{"formula": "interstitial H near the interface of SiO2 on Si0.75Ge0.25(001) strained to Si", "case": "1.0 Å into the amorphous SiO2 from interface 2, bonded to 1 O at charge +1, bonded to 1 Si at charge -1", "xc": "HISS", "remark": "one site in one model; the same calculation in HSE06 missed its lab check", "transition level above valence band of Si0.75Ge0.25 (+1/-1) [eV]": 0.86}
{"formula": "a Si dangling bond (backed by two Si and one O) near the interface of SiO2 on Si(001) (model 3)", "case": "0.7 Å into the Si from interface 2, total charge 0, reaction: Si-H + H′2 → Si-H′ + HH′", "xc": "r2SCAN+rVV10 + transition-state theory with a kT/h prefactor", "remark": "one path at one site in one model; the products have a lower arrangement; the same calculation in HSE06 missed its lab check", "log10 of the zero-point-corrected reverse rate per second (at 125 °C)": -3.2, "log10 of the zero-point-corrected reverse rate per second (at 400 °C)": 3.6}
{"formula": "ligand-exchange pathway from MoF5 + SiCl4 to MoClF4 + SiCl3F in the gas phase", "xc": "ωB97M-V//ωB97X-D3(BJ)", "Eckart tunneling factor at the highest transition state (100 °C)": 1, "Eckart tunneling factor at the highest transition state (200 °C)": 1, "Eckart tunneling factor at the highest transition state (300 °C)": 1, "Eckart tunneling factor at the highest transition state (400 °C)": 1}
{"formula": "monoclinic hafnium oxide", "case": "pair made of a copper interstitial defect and a carbon atom occupying an oxygen lattice site (Cu_i–C_O), charge 0, spin 1/2, on the O site with 4 Hf at a mean 2.20 Å, about C1 symmetry, nucleus: O with 1 Cu at 1.98 Å and 3 Hf at 2.11 to 2.20 Å, 3.04 Å from the atom with the most spin", "xc": "r2SCAN on HSE06 geometries", "remark": "in a test radical the isotropic part was over 25% off the all-electron value", "isotropic ¹⁷O hyperfine coupling a [MHz]": -5.35, "axial ¹⁷O hyperfine coupling b (A∥ = a + 2b) [MHz]": -3.51}
{"formula": "amorphous In-Ga-Zn oxide (In:Ga:Zn = 1:2:1)", "case": "O atom (neighbours Ga at 1.85 Å (which has 4 O), Ga at 1.95 Å (4 O), Ga at 1.97 Å (4 O); 2.09 Å from the defect) at an O vacancy (charge +2; the missing O was bonded to 2 Ga and 1 Zn; nearest metals Ga at 1.9 Å, Zn at 2.3 Å, Ga at 2.6 Å, Zn at 3.2 Å and Zn at 3.2 Å), 1 eV broadening, energy scale calibrated to ZnO's measured peak", "xc": "r2SCAN with a full core hole", "remark": "such values missed their lab check; a learned potential made the glass", "onset of the O K-edge absorption (where the cross-section reaches 0.25 Mb) [eV]": 531.99, "centroid of the O K-edge absorption (over 528 to 548 eV) [eV]": 538.63, "peak energy of the O K-edge absorption (1st of 3 peaks) [eV]": 534.3, "peak energy of the O K-edge absorption (2nd of 3 peaks) [eV]": 537.4, "peak energy of the O K-edge absorption (3rd of 3 peaks) [eV]": 541.0}
{"formula": "V_O defect in amorphous In-Zn oxide, In/Zn = 1/3", "case": "sample #1, 153 atoms", "xc": "HSE06 (relaxed in HSE06) + transition-state theory with r2SCAN prefactors", "remark": "a learned potential made the glass; not checked against measurements; corrected for the glass's own relaxation", "log10 of the defect's diffusivity in cm²/s (charge +2, at 100 °C)": -20.8, "log10 of the defect's diffusivity in cm²/s (charge +2, at 200 °C)": -16.6, "log10 of the defect's diffusivity in cm²/s (charge +2, at 300 °C)": -13.9, "log10 of the defect's diffusivity in cm²/s (charge +2, at 400 °C)": -12.1}
{"formula": "4H-silicon carbide", "case": "iron atom occupying a silicon lattice site (Fe_Si), hexagonal Si position in the 4H lattice, charge q = +2, 2 unpaired e⁻, free-carrier scattering omitted, defects at 1E20/cm3", "xc": "PBEsol (partly with r2SCAN force constants) + T-matrix and Boltzmann transport", "remark": "the same calculation in r2SCAN missed its lab check on dopants that give free carriers; the defect's scattering is probably a little low; leaves out scattering by the defect's spin or reorientation; from a small supercell, whose images affect the defect strongly; sensitive to a small gap between the defect's levels", "mean phonon-defect scattering rate from the force-constant change alone (2 THz) [ns⁻¹]": 0.14, "mean phonon-defect scattering rate from the force-constant change alone (3 THz) [ns⁻¹]": 0.67, "mean phonon-defect scattering rate from the force-constant change alone (4 THz) [ns⁻¹]": 2.0, "mean phonon-defect scattering rate from the force-constant change alone (6 THz) [ns⁻¹]": 9.3, "mean phonon-defect scattering rate from the force-constant change alone (8 THz) [ns⁻¹]": 49, "mean phonon-defect scattering rate from the force-constant change alone (12 THz) [ns⁻¹]": 78}
{"formula": "short-circuited IrAl/PbZr0.5Ti0.5O3/IrAl (001) heterostructure with Ir-terminated IrAl and with PbZr0.5Ti0.5O3 in the tetragonal P4mm phase", "case": "16 cation planes thick, ending in (Zr,Ti)O2 below and PbO above, ordered alloy, CsCl-type IrAl strained to fit the film, abrupt single-domain model, polarized toward the top interface, at the interface that the polarization points toward", "xc": "r2SCAN+rVV10", "remark": "not checked against measurements; the electrode is strained by up to 5.7%", "distance from the film's outermost cations to the electrode's first plane [Å]": 2.67, "buckling of the electrode's first plane [Å]": 0.02, "Bader charge of the nearer half of the electrode [e/nm²]": -2.10, "mean Bader charge of the film's outermost O [e]": -1.21, "greatest height of the film's O beyond its outermost cations [Å]": -0.36}
{"formula": "cubic niobium carbide (NbC)", "sg": "#225", "case": "oxygen interstitial defect (O_i), other low-energy position, O in place of a host C pushed off-site, O neighbors Nb ×6 and C ×1, O offset 0.36 Å from the nearest regular C lattice site", "xc": "r2SCAN", "Bader charge of O [e]": -1.35, "Bader volume of O [Å³]": 10.4}
{"formula": "amorphous In-Ga-Zn-O (In:Ga:Zn = 2:3:1)", "case": "O atom (bonded to 1 In and 2 Ga; to 1 In, 2 Ga and 1 Zn without the defect; 2.37 Å from the defect) at an O vacancy (charge +2; the missing O was bonded to 1 In and 2 Ga; nearest metals In at 1.9 Å, Ga at 2.5 Å, Ga at 2.6 Å, Ga at 3.0 Å and Ga at 3.3 Å)", "xc": "HSE06 on r2SCAN geometries", "remark": "such values missed their lab check; a learned potential made the glass", "quadrupole coupling C_Q of ¹⁷O [MHz]": 4.51}
{"formula": "zincblende aluminum arsenide", "case": "iron atom occupying an aluminum lattice site (Fe_Al), minimum-energy configuration at every charge state", "xc": "HSE06", "remark": "a doubtful electronic state; not checked against measurements", "change in formation energy at a hydrostatic volume change of -1.5% (charge -1, Fermi level at the valence band top) [meV]": 16, "change in formation energy at a hydrostatic volume change of +1.5% (charge -1, Fermi level at the valence band top) [meV]": -19, "change in formation energy at -2% biaxial strain in the (001) plane (charge -1, Fermi level at the valence band top) [meV]": -78, "change in formation energy at +2% biaxial strain in the (001) plane (charge -1, Fermi level at the valence band top) [meV]": -171, "change in formation energy at -1% strain under uniaxial stress along [110] (charge -1, Fermi level at the valence band top) [meV]": -55, "change in formation energy at +1% strain under uniaxial stress along [110] (charge -1, Fermi level at the valence band top) [meV]": -41}
{"formula": "amorphous Ga-Zn-O with Ga:Zn = 5:1", "case": "O atom (bonded to 2 Ga and 1 Zn; 3.84 Å from the defect) at interstitial H (charge +1; as a hydroxyl; nearest metals Ga at 2.4 Å, Zn at 2.5 Å, Ga at 3.0 Å, Ga at 3.1 Å and Ga at 3.2 Å)", "xc": "r2SCAN", "remark": "not checked against measurements; a learned potential made the glass; without the cell's charged background, about 0.2 eV higher per unit of positive charge; with the core hole its sign may differ", "initial-state O 1s binding-energy shift (relative to its element's mean in the defect-free film) [eV]": -0.17, "initial-state O 1s binding-energy shift (relative to the same atom without the defect) [eV]": 0.34}
{"formula": "tetragonal niobium trialuminide (NbAl3)", "sg": "#139", "case": "vacancy-assisted cadmium migration, Al-substitutional, in a pair with V_Al, rich limits at Δμ_i = 0 or zero vacancy formation energy, whichever is reached first, without other compounds", "xc": "optB86b-vdW on r2SCAN geometries", "remark": "the same calculation in r2SCAN missed its lab check; diffusion in real samples may be far faster", "activation energy of diffusion with equilibrium vacancies (Nb-rich) [eV]": 2.58, "activation energy of diffusion with equilibrium vacancies (Al-rich) [eV]": 3.14}
{"formula": "bare Pd(111)", "case": "C atom (in C2H5; bonded to 3 H and C) of the adsorbed product of the step ZnEt2 → ZnEt* + Et*, coverage 0.95 per nm²", "xc": "r2SCAN on r2SCAN+rVV10 geometries", "remark": "the product may have lower forms", "Bader charge of C (ground state) [e]": -0.02, "Bader charge of C (with the core hole, counting its charge) [e]": -1.13, "adsorbate's gain of Bader electrons with the core hole (which overstates the charge transfer)": 0.54}
{"formula": "amorphous In-Ga-Zn oxide (In:Ga:Zn = 2:1:3)", "case": "O atom (bonded to 2 Ga and 1 Zn; to 1 Ga and 2 Zn without the defect; 3.24 Å from the defect) at interstitial H (charge -1; as a hydroxyl; nearest metals Ga at 2.3 Å, Zn at 2.6 Å, Ga at 2.6 Å, In at 2.8 Å and In at 2.8 Å)", "xc": "r2SCAN", "remark": "not checked against measurements; a learned potential made the glass; metals trap two of the electrons, and in HSE06 such forms are almost never as stable as charge +1; includes a lasting rearrangement of the glass; without the cell's charged background, about 0.2 eV higher per unit of positive charge; with the core hole its sign may differ", "initial-state O 1s binding-energy shift (relative to its element's mean in the defect-free film) [eV]": -0.14, "initial-state O 1s binding-energy shift (relative to the same atom without the defect) [eV]": 0.30}
{"formula": "GeH2(OH)-GeH3 (Ge cluster model), second transition state of Ge-Ge bond cleavage by NH2O⁻ in aqueous solution", "case": "3 further explicit waters, etchant at 1 mol/L, associative path; at this point: Ge-Ge breaks", "xc": "B3LYP-D4/C-PCM", "Ge-Ge distance (bond to the leaving group) [Å]": 3.406, "magnitude of the imaginary frequency [cm-1]": 39}